Formula; Symmetry; Method; Mean distance from Rb to its 2 nearest neighbours [Å]
ordered Cs0.25Rb0.75F2; Immm; DFT (r2SCAN); 2.674
Cs3RbF8; Immm; DFT (r2SCAN); 2.630